Computed values

RPBE + defect scattering theory gives sulfur incorporated on the aluminum sublattice in cubic NiAl (nickel monoaluminide) (Pm-3m, No. 221) (remark: not checked against measurements; another form has nearly the same energy) a dilute-limit defect resistivity per at.% of 7.92 μΩ cm per at.%.
r2SCAN + defect scattering theory gives argon incorporated on the silicon sublattice in tetragonal MoSi2 (molybdenum disilicide) (I4/mmm, No. 139) (remark: not checked against measurements; only the initial slope, as a whole at.% may add far less; may not be converged with the cell's size) a Δρ_0,avg/c in the dilute limit of 219 μΩ cm per at.%, an a-axis residual resistivity per atomic percent in the dilute limit of 135 μΩ cm per at.% and a dilute-limit defect resistivity per at.% for current along c of 386 μΩ cm per at.%.